Simulation summary

- Zr3Ni4Ge4 (space group Immm): r2SCAN B0 167 GPa
- Ag2Al2Te3S (space group C2): r2SCAN+rVV10 cell volume per atom 27.6 Å³/atom
- pyrochlore Tm2Mn2O7: r2SCAN cell volume per atom 10.7 Å³/atom
- (11-20)-oriented Ho3VO6 surface (space group R-3): r2SCAN surface energy 1.48 J/m2
- Zr3Ta2C5 (space group R-3m): r2SCAN r2SCAN electron-phonon resistivity at room temperature in the lowest-resistivity direction 22.54 μΩ cm, ρ_max/ρ_min over crystal directions in r2SCAN 1.04, electrical resistivity due to phonon scattering at 77 K, calculated with Ziman's formula and the r2SCAN functional 2.45 μΩ cm, phonon-limited (1/ρ)(dρ/dT) at room temperature from r2SCAN 0.455 % per K, τ_Drude (300 K, r2SCAN) 8.0 fs, Drude plasma frequency calculated with r2SCAN 5.14 eV
- Mg2HgCdSe4 (space group I-42m): r2SCAN+rVV10 lattice thermal conductivity along the a axis at room temperature from the Boltzmann transport equation with r2SCAN 2.21 W/mK, BTE-calculated b-direction phonon thermal conductivity κph at room temperature in r2SCAN 2.21 W/mK, κL along c at room temperature (r2SCAN-BTE) 1.28 W/mK, κ-weighted median phonon MFP (r2SCAN, BTE, 300 K) 14.8 nm, directionally averaged lattice thermal conductivity κl at room temperature for a monoisotopic composition (Peierls–Boltzmann equation, r2SCAN) 1.93 W/mK, τ_4ph⁻¹/τ_tot⁻¹ for heat-carrying modes (r2SCAN-BTE, T = 300 K) 27.0 %
- Gd2HgO4 (space group C2/m): Boltzmann equation in the hybrid HSE06 wave-like tunneling fraction of κL at room temperature from the Boltzmann transport equation with HSE06 6.54 %, mean relative phonon linewidth at room temperature (BTE, HSE06) 2.52 %
- wurtzite GaN (space group P63mc): an optimally tuned hybrid (PBE-based) tuned short-range exact-exchange mixing parameter 22.1 %, quadratic spread of the Wannier function used to tune the functional 1.88 Å²
- AsS2 (space group P21): r2SCAN+rVV10 highest principal lattice thermal conductivity (LTC) at room temperature from an r2SCAN phonon BTE calculation 2.37 W/mK
- InAlN2 (space group Pmc21): r2SCAN+rVV10 with independent particles and HSE06's gap, at 589 nm Δn at 589 nm (for hν < direct Eg) 0.050, real part of the refractive index at 589 nm (provided the direct gap exceeds the photon energy) 2.37
- LaB2C2 (space group P4/mbm): PBEsol elastic shear modulus 122 GPa, Young's modulus of elasticity 296 GPa
- VSe5 (space group P-1): r2SCAN+rVV10 magnetization M 0.00 μB per atom
- Sr3CaO4 (space group Pm-3m): HSE06 theoretical direct band gap 4.86 eV, theoretical electronic band gap Eg with SOC included 4.83 eV, density ρ 4.66 g/cm3, decomposition energy ΔEd (compound minus competing phases) 35 meV atom⁻¹
- CoGa2Al6 (space group P-62m): r2SCAN cell volume per atom 15.6 Å³/atom
- (010)-oriented ZrTi3N surface (space group Cmcm): r2SCAN surface energy 1.80 J/m2
- (31-1)-oriented Zr5N2 surface (space group C2/c): r2SCAN electron work function 2.95 eV